Simulation summary

DD-r²SCANH run on Na2SrS2 (space group P-3m1) finished: calculated band gap E_g = 4.98 eV
hybrid DFT (HSE06) run on C (space group Fd-3m) finished: calculated band gap E_g = 5.38 eV [experiment: band gap = 5.6 eV (diamond, 300 K)]
r²SCAN+D3(BJ) run on beta-GaS, under +2.25% shear between [1-100] and [11-20] finished: strain-induced change in total energy = 1.547 meV/atom, shear stress = 1.027 GPa
BEEF-vdW run on Zr2Ir3In2 (space group R-3m) finished: average volume per atom = 19.7 Å3/atom
PBEsol+DMFT run on zinc-blende CuO finished: long-time d-shell moment in the paramagnet (maximum over sites) = 0.935 μB, maximum equal-time d-shell moment = 0.972 μB
DFT (r2SCAN) run on Sc2InYN4 (space group Cmmm) (remark: without LO-TO splitting) finished: top zone-centre optical mode = 634 cm⁻¹
PET-OMat-S (machine-learned potential) run on TiNiAs (space group P63/mmc), keeping the HfNiAs lattice (remark: without LO-TO splitting) finished: top zone-centre optical mode = 319 cm⁻¹
DFT (PBEsol) run on BaPdBiO6 (space group P312), keeping the BaPdSbO6 lattice (remark: without LO-TO splitting) finished: top zone-centre optical mode = 610 cm⁻¹
PET-OMat-S (machine-learned potential) run on TaRhNi (space group P63/mmc) (remark: without LO-TO splitting) finished: top zone-centre optical mode = 253 cm⁻¹
DFT (PBEsol) run on PbSi3Ge4 (space group R3m) finished: average volume per atom = 23.5 Å3/atom
DFT (r2SCAN) run on ScAlRu2 (space group Fm-3m) finished: calculated band gap E_g = 0.00 eV
r²SCAN+rVV10 run on Nb2Te (space group P4/nmm) (remark: doubtful: it includes the strain energy of another functional's geometry) finished: enthalpy of formation = -0.34 eV per atom
DFT (r2SCAN) run on Mg3CdO4 (space group C2/m) finished: calculated band gap E_g = 3.13 eV
PET-MAD-S 1.6 (machine-learned potential) run on BaMg2AuZn (space group I4mm) finished: C44 = 22.34 GPa, Poisson's ratio (Voigt–Reuss–Hill average) = 0.331
DFT (r2SCAN) run on CsK3Te2 (space group P-4m2), on the lattice of CsK3Se2 finished: ⟨d_NN⟩ = 3.399 angstrom, mean bond length between the Te site and its 8 nearest neighbours = 3.426 angstrom
HSE12 run on GeTiO4 (space group Cc), +1% biaxial strain parallel to (100) finished: average volume per atom = 21.8 Å3/atom